We ran DFT (r2SCAN) on hexagonal ReLiN₂ (P6₃/mmc) and found that its theoretical bandgap is 0.4 eV.
We ran DFT (PBE) on Na2Yb7As6 (R-3) and found that its theoretical bandgap is 0.0 eV.
When Li4Fe5(PO4)6 (P-1) is calculated with r2SCAN+U, the theoretical bandgap is 1.8 eV.
When monoclinic LiMnO₅S (Cc) is calculated with DFT (r2SCAN), the theoretical bandgap is 1.6 eV.